Computed values

NaAgTl2F6 in R3, O substituting for F (2-fold site), 1 in 18 / r²SCAN / substitution energy: 2.71 eV